formula	system	theory	remark	minimum Hf–O bond length [Å]	max. Hf-O bond distance [Å]	minimum Hf–H bond length [Å]	max. Hf-H bond distance [Å]	bond length between surface Hf and adsorbate Si [Å]
bare, unpassivated (001) surface of the monoclinic polymorph of HfO2	surface Hf atom (bonded to 4 O and 2 H, and to Si of the adsorbate; 0.8 Å below the adsorbate-free surface's top heavy atom) beside intact adsorbed SiH4, coverage = 0.95/nm2	r2SCAN+rVV10	the surface is metastable, as it has a lower form; at best metastable, as a reacted form is lower; a bond of the surface opens	1.90	2.19	2.05	2.08	2.93